Simulation summary

orthorhombic TiSn₇O₁₆ (space group Immm), Sb_{Sn}, site 4j at 0.5 0 0.38 by r²SCAN with HSE06 band edges (remark: further charges may be stable) => (+/0) charge transition level below the CBM 0.43 eV
Sr3Au2Al4 (space group C2/m), 197Au Mössbauer spectrum by DFT-r2SCAN => Au quadrupole splitting -1.45 mm/s, main component Vzz of the EFG tensor at Au -12.8 ×10²¹ V/m², ηQ(Au) 0.65
Nb2MoO8 (space group P1), Nb vacancy, site 1a at 0.37 0.13 0.26, in the growth that favours it most by r²SCAN with HSE06 band edges (remark: further charges may be stable) => ΔHf (EF = E_VBM + Eg/2) 5.48 eV
V5IrPt4 (space group P4/mmm), 193Ir Mössbauer spectrum by DFT-r2SCAN => Ir quadrupole splitting 1.08 mm/s, main component Vzz of the EFG tensor at Ir 7.00 ×10²¹ V/m², ηQ(Ir) 0.00
monoclinic ZnMoO₄ (space group C2/c), free holes by HSE06+SOC => 600 K Seebeck coefficient when doped to 1e+18 carriers per cubic centimeter 775 μV/K, 600 K Seebeck coefficient when doped to 1e+19 carriers per cubic centimeter 577 μV/K, 600 K Seebeck coefficient when doped to 1e+20 carriers per cubic centimeter 381 μV/K, 600 K Seebeck coefficient when doped to 1e+21 carriers per cubic centimeter 200 μV/K
tetragonal Rh₂MnAl (space group P4/mmm) by r²SCAN+SOC => MAE/V -0.17 MJ/m³, magnetic anisotropy ΔE -0.059 meV per magnetic atom
monoclinic CsRbMnCl₄ (space group P2₁/m) by r²SCAN+SOC => orbital magnetic moment of manganese with spins along [403] 0.005 μB, Mn orbital magnetic moment (spin quantization axis along b) 0.005 μB
hexagonal Ca₆PtSb₂ (space group P-62m) by r²SCAN+rVV10 => K/μ 2.03, longitudinal sound velocity vL 4.10 km s⁻¹, shear wave velocity 2.24 km s⁻¹, Debye velocity 2.49 km s⁻¹